formula; system; theory; remark; BE(Si 2p3/2) relative to E_vac of the surface prior to adsorption (single-line experimental calibration) [eV]; EB(Si 2p3/2) − EB(substrate Si 2p3/2) [eV]
Si(100)-p(2×2) (clean, buckled dimers); "surface Si atom (bonded to 3 Si, and to Cl of the adsorbate; 0.3 Å below the adsorbate-free surface's top heavy atom; one of 2 alike) beside reacted WCl5 (split into Cl3W (on Si) and 2 × Cl (on Si)), coverage 0.85 per nm²"; HSE06 ΔSCF on r2SCAN+rVV10 geometries; "its lab check passed, but had no case like this; other products may be lower"; 105.21; 0.92